3C-carborundum, K_C by HSE06 hybrid DFT -> r_min(K–Si), charge state q = +1 2.64 Å, potassium displacement from the lattice site in the +1 charge state 0.02 Å, r_min(K–Si), charge state q = 0 2.67 Å, potassium displacement from the lattice site in the 0 charge state 0.04 Å